Calculated properties

BEEF-vdW run on BaIrCu (space group C2/m) finished: DOS within ~0.4 eV of EF = 0.494 states/eV per atom
PET-OMat-S (machine-learned potential) run on VGaF6 (space group P-1) finished: cell volume per atom = 13.3 Å3/atom
Stillinger-Weber (force field) run on Cd3Se2Te (space group I-4m2) finished: B0 = 49 GPa
r2SCAN run on Mg6RhIn2 (space group P31m), Ga substituting for In, 1 in 12 finished: unit-cell parameter a = 8.094 angstrom, c = 3.256 angstrom, avg. dopant–NN distance (11 neighbors) = 3.039 angstrom, change in cell volume per atom = -0.815 %
r2SCAN run on Sb4Te3 (space group C2/m), I substituting for Te (site 2 of 3), 1 in 18 (remark: doubtful: it includes the strain energy of another functional's geometry) finished: energy of substitution = 0.12 eV
PET-OMat-S+D3(BJ) (machine-learned potential) run on (001)-oriented SrCa2Te3 surface (space group Immm), 6.8 Å thin film finished: γ_surf = 0.89 J/m²
r2SCAN run on L21 TiCu2Al, Ge on the Ti site, on 1 of 8 sublattice sites finished: energy of substitution = 1.86 eV
r2SCAN run on YMn2Ge2 (space group I4/mmm), (100) surface, 7.8 Å film (remark: doubtful) finished: γ_surf = 1.54 J/m²
r2SCAN run on AlGe13C2 (space group Cm), mid pair finished: DOS within ~0.4 eV of EF = 0.149 states/eV per atom, E_int of the pair (< 0 for attraction) = -0.014 eV
MGGAC run on WSe2 (space group P-6m2), Ta on the W site (site 1 of 3), on 1 of 12 sublattice sites (remark: doubtful) finished: cell spin magnetic moment = 0.129 Bohr magnetons, maximum local spin moment = 0.037 Bohr magnetons
PET-OMat-S (machine-learned potential) run on (010)-oriented CaScNi2Al4 surface (space group Amm2), 10.0 Å thin film finished: γ_surf = 1.39 J/m²
HSE06 run on Hf3Rh2NiInAl2 (space group Cm) finished: DOS within ~0.4 eV of EF = 0.353 states/eV per atom
r2SCAN run on InGaP2 (space group R-3m), neutral missing P atom (next to 1 P), 32 atoms per supercell, pure elements as reference finished: formation energy E_f = 1.48 eV
PBEsol run on BaSrNiO4 (space group Cmcm) finished: mass density = 6.184 g/cm^3, average nearest-neighbor distance = 2.103 angstrom, unit-cell parameter a = 5.454 angstrom, b = 12.53 angstrom, c = 5.462 angstrom, average nearest-neighbor distance around Ba (CN = 9) = 2.682 angstrom
r2SCAN run on YMnGe (space group Pnma), neutral missing Mn atom, supercell of 24 atoms finished: mean outward displacement of first-shell atoms from the defect site = 0.069 angstrom, maximum displacement of a host atom from its unrelaxed position = 0.199 angstrom
HSE06 run on (100)-oriented Pt2Cu5Ge surface (space group Pbam), 7.9 Å thin film (remark: doubtful: it includes the strain energy of another functional's geometry) finished: γ_surf = 1.53 J/m²